Computed values

Calculations on CMn2 [P-3m1] (on the lattice of CV2) with r2SCAN+SOC yield a density of states N(E) averaged over approximately EF ± 0.2 eV of 0.607 states/eV per atom, a maximum spin magnetic moment on a single atom of 2.882 μB and a magnitude of the largest atomic orbital magnetic moment of 0.002 μB.